Ca2Nb2O7 (C2/m), -1% biaxial strain in the (001) plane by PBEsol → total energy per atom referenced to zero strain 1.383 meV per atom, half-trace of the in-plane stress tensor (compression negative) -1.299 GPa